Calculated properties

- GeSiO4 [P321], +2% biaxial strain in the (0001) plane: DFT (PBEsol) computed band gap 3.74 eV